r2SCAN+rVV10 gives BaPt2Bi2 [P21/m, no. 11] a magnetic moment of 0.00 μB per atom.
r²SCAN predicts that AgInSn [Fmmm, no. 69] has a magnetic moment of 0.00 μB per atom.
r²SCAN predicts that Tm3ScNi8Sn4 [P-6m2, no. 187] (remark: 4f moments left out) has a magnetic moment of 0.00 μB per atom.
r2SCAN+rVV10 gives zirconium nitride iodide [Cc, no. 9] a magnetic moment of 0.00 μB per atom.
r2SCAN+rVV10 predicts that ErSI [Pmmn, no. 59] (remark: 4f moments left out) has a magnetic moment of 0.00 μB per atom.
r²SCAN predicts that MgBeAs [P4/nmm] has a magnetic moment of 0.00 μB per atom.
r2SCAN+rVV10 predicts that Bi2AlSe2BrCl4 [P-1] has a magnetic moment of 0.00 μB per atom.
r²SCAN predicts that Zn2AlTaN4 [I-4, no. 82] has a magnetic moment of 0.00 μB per atom.
r²SCAN gives Cd3BeTe4 [P-43m] a magnetic moment of 0.00 μB per atom.
r²SCAN gives CaB5As [P4mm] a magnetic moment of 0.00 μB per atom.
HSE gives BaNbO2N [Pmma] a magnetic moment of 0.00 μB per atom.
r²SCAN predicts that erbium orthoniobate [I41/amd, no. 141] (remark: 4f moments left out) has a magnetic moment of 0.00 μB per atom.
r²SCAN gives KPd2Se3 [P-3m1, no. 164] a magnetic moment of 0.00 μB per atom.
r²SCAN gives CsAgTa2O6 [R3m, no. 160] a magnetic moment of 0.00 μB per atom.
GGA-PBEsol predicts that VCrB4 [R3m, no. 160] has a magnetic moment of 0.00 μB per atom.
r²SCAN predicts that CaBeAs2 [I4/mmm, no. 139] has a magnetic moment of 0.00 μB per atom.
r²SCAN gives CaIn2S4 [I-4] a magnetic moment of 0.00 μB per atom.
r2SCAN+rVV10 predicts that LuHf2Ru3Si3 [Ima2, no. 46] has a magnetic moment of 0.00 μB per atom.
r²SCAN gives MgRh2Ga [Fm-3m, no. 225] a magnetic moment of 0.00 μB per atom.
r²SCAN gives LuMg2Ga2 [I4/mmm, no. 139] a magnetic moment of 0.00 μB per atom.
r²SCAN predicts that Na2Zn2O3 [P21/c] has a magnetic moment of 0.00 μB per atom.
r2SCAN+rVV10 gives SrLaBr5 [P21/m, no. 11] a magnetic moment of 0.00 μB per atom.
r²SCAN gives ZnThN2 [Cmcm] a magnetic moment of 0.00 μB per atom.
r2SCAN+rVV10 predicts that RbSnF3 [Pmmn, no. 59] has a magnetic moment of 0.00 μB per atom.
r2SCAN+rVV10 gives Ba3Mn2Cd4Sb6 [P-3m1, no. 164] a magnetic moment of 0.00 μB per atom.
r²SCAN predicts that Eu2OsRh4B4 [Fmmm, no. 69] has a magnetic moment of 1.19 μB per atom.
r²SCAN gives LiZn2Ga [Fm-3m] a magnetic moment of 0.00 μB per atom.
r²SCAN predicts that CaAgZn [Pnma, no. 62] has a magnetic moment of 0.00 μB per atom.
rev-vdW-DF2 gives KAsS2 [Pc, no. 7] a magnetic moment of 0.00 μB per atom.
HSE gives K2AgAsCl6 [Fm-3m] a magnetic moment of 0.00 μB per atom.
r²SCAN predicts that BiTaOF6 [P21, no. 4] has a magnetic moment of 0.00 μB per atom.
r²SCAN predicts that ScMgSn2 [P4/mmm, no. 123] has a magnetic moment of 0.00 μB per atom.